Simulation summary

We ran ωB97M-V/SMD//B3LYP-D4 on the hydrolytic transition state of the Ta-O bond of cluster TaO(OH)2-OTaO(OH)2 (Ta2O5 model) in water (6 further explicit waters, in pure water, hydrolysis; at this point: Ta-O breaks) and found that its Ta-O WBO (bond to leaving group) is 0.07, its charge of the central Ta in Knizia's intrinsic atomic orbital scheme is 1.94 e and its IAO charge on the leaving O is -0.83 e.